Simulation summary

r²SCAN + SOC run on ordered K0.5Na0.5ScCl4 (#10) finished: valence spin splitting = 0.00 meV, valence spin splitting coefficient α = 0.00 eV Å, conduction spin splitting = 0.00 meV, conduction spin splitting coefficient α = 0.00 eV Å
r²SCAN + SOC run on BaCa2ZnF8 (#2) finished: valence spin splitting = 0.00 meV, valence spin splitting coefficient α = 0.00 eV Å, conduction spin splitting = 0.00 meV, conduction spin splitting coefficient α = 0.00 eV Å